Calculations on Pb2YNbO6 [C2/m] (+0.8% biaxial strain in the (001) plane) with PET-OMat-S (machine-learned potential) yield a strain energy per atom of 1.067 meV per atom and a mean in-plane stress (negative in compression) of 1.447 GPa.
Calculations on Mg2CdS2Te [Cmc21] (+1.5% biaxial strain in the (001) plane) with r²SCAN yield a calculated bandgap of 2.62 eV.
Calculations on NbCrSi3C5 [P3m1] with vdW-DF-C09 (remark: doubtful: it includes the strain energy of another functional's geometry) yield a ΔE_f of 0.05 eV/atom.
Calculations on Nb8Al [I4/mmm] with r²SCAN yield a bulk modulus K of 169 GPa.